First-principles data

At the r2SCAN meta-GGA level, the (110) surface of RbMg4Mn6O15 [Im-3m] (ending in O (out of RbMg2O3) over 2 Mn) shows a work function of 6.60 eV.